Crystal & Symmetry & Case & Method & Remark & Result \\
\hline
molybdenum & Im-3m & isolated 1.12 nm thick (110) slab, slab of 5 atomic layers, ordered F adlayer (7.1 atoms/nm²) on the top surface, 300 K, transport along [1-1-1], projected onto atomic spheres & r2SCAN meta-GGA & - & proportion of the total ballistic conductance G$_{bal}$ in the fluorine adlayer 1.0 %; layer-resolved ballistic conductance fraction (layer 1 from the top) 22.7 %; layer-resolved ballistic conductance fraction (layer 2 from the top) 14.3 %; layer-resolved ballistic conductance fraction (layer 3 from the top) 16.0 %; layer-resolved ballistic conductance fraction (layer 4 from the top) 14.5 %; layer-resolved ballistic conductance fraction (layer 5 from the top) 31.6 % \\
cobalt disilicide & Fm-3m & isolated 3.07 nm thick (111) slab, 30-atomic-layer slab, Si-terminated on both sides, unrelaxed spacing of 0.77 Å to the subsurface Co layer, ordered O adlayer (8.2 atoms/nm²) on the top surface, T = 300 K, transport along [10-1], projected onto atomic spheres & r2SCAN meta-GGA & - & proportion of the total ballistic conductance G$_{bal}$ in the oxygen adlayer 1.8 %; ballistic conductance projected onto layer 1 from the top (Si), normalised to the total 1.3 %; ballistic conductance projected onto layer 2 from the top (Co), normalised to the total 9.2 %; ballistic conductance projected onto layer 3 from the top (Si), normalised to the total 1.3 %; ballistic conductance projected onto layer 4 from the top (Si), normalised to the total 0.9 %; ballistic conductance projected onto layer 5 from the top (Co), normalised to the total 7.5 % \\
ruthenium aluminide & Pm-3m & free-standing [100] NW (diameter 1.84 nm), 60 atoms per unit cell, composition Al$_{30}$Ru$_{30}$, T = 300 K, transport along the wire axis, projected onto atomic spheres & r2SCAN meta-GGA & magnetic here, unlike the bulk, perhaps spuriously; functionals differ widely on its moments; the k-mesh may miscount a channel & G$_{undercoordinated}$/G$_{total}$ (ballistic) 45.0 % \\
CoSi & P213 & free-standing 0.51 nm thick (111) film, 8 atomic layers, unlike faces with the top one Co-terminated and cut 0.71 Å above the next Si layer, 300 K, current along [10-1], by projection on atomic spheres & r2SCAN meta-GGA & a lower magnetic state may have been missed; magnetic here, unlike the bulk, perhaps spuriously; functionals differ widely on its moments & ballistic conductance projected onto layer 1 from the top (Co), normalised to the total 23.7 %; ballistic conductance projected onto layer 2 from the top (Si), normalised to the total 5.7 %; ballistic conductance projected onto layer 3 from the top (Co), normalised to the total 20.4 %; ballistic conductance projected onto layer 4 from the top (Si), normalised to the total 1.4 %; ballistic conductance projected onto layer 5 from the top (Co), normalised to the total 7.9 %; ballistic conductance projected onto layer 6 from the top (Si), normalised to the total 4.3 % \\
molybdenum disilicide & I4/mmm & isolated 2.96 nm thick (101) slab, 30 atomic layers, Si termination top and bottom, bulk-truncated d$_{12}$(Si–Mo) = 0.99 Å, 300 K, I ∥ [010], site-projected within atomic spheres & r2SCAN meta-GGA & - & ballistic conductance projected onto layer 13 from the top (Si), normalised to the total 0.2 %; ballistic conductance projected onto layer 14 from the top (Mo), normalised to the total 3.4 %; ballistic conductance projected onto layer 15 from the top (Si), normalised to the total 0.2 % \\
scandium trialuminide & Pm-3m & isolated 1.89 nm thick (111) slab, slab of 8 atomic layers, ordered H adlayer (3.5 atoms/nm²) on the top surface, 300 K, transport along [10-1], projected onto atomic spheres & r2SCAN meta-GGA & - & proportion of the total ballistic conductance G$_{bal}$ in the hydrogen adlayer 0.3 %; fraction of the ballistic conductance carried by layer 1 from the top (Al/Sc) 13.6 %; fraction of the ballistic conductance carried by layer 2 from the top (Al/Sc) 12.9 %; fraction of the ballistic conductance carried by layer 3 from the top (Al/Sc) 9.6 %; fraction of the ballistic conductance carried by layer 4 from the top (Al/Sc) 10.7 %; fraction of the ballistic conductance carried by layer 5 from the top (Al/Sc) 10.8 % \\
Al & Fm-3m & free-standing 0.69 nm thick (111) film, 3 atomic layers, with 7.3 Cl atoms/nm² adsorbed in an ordered layer on the top face, 300 K, current along [10-1], by projection on atomic spheres & r2SCAN meta-GGA & partly reconstructed from the ideal cut; the adsorbed atoms are so close that they probably repel and overlap & proportion of the total ballistic conductance G$_{bal}$ in the chlorine adlayer 6.3 %; layer-resolved ballistic conductance fraction (layer 1 from the top) 28.3 %; layer-resolved ballistic conductance fraction (layer 2 from the top) 32.2 %; layer-resolved ballistic conductance fraction (layer 3 from the top) 33.2 % \\
nickel disilicide & Fm-3m & isolated 3.11 nm thick (111) slab, 30 atomic layers, Si termination top and bottom, bulk-truncated d$_{12}$(Si–Ni) = 0.78 Å, 300 K, I ∥ [10-1], site-projected within atomic spheres & r2SCAN meta-GGA & - & ballistic conductance projected onto layer 1 from the top (Si), normalised to the total 2.9 %; ballistic conductance projected onto layer 2 from the top (Ni), normalised to the total 6.8 %; ballistic conductance projected onto layer 3 from the top (Si), normalised to the total 1.1 %; ballistic conductance projected onto layer 4 from the top (Si), normalised to the total 1.5 %; ballistic conductance projected onto layer 5 from the top (Ni), normalised to the total 5.5 %; ballistic conductance projected onto layer 6 from the top (Si), normalised to the total 1.7 % \\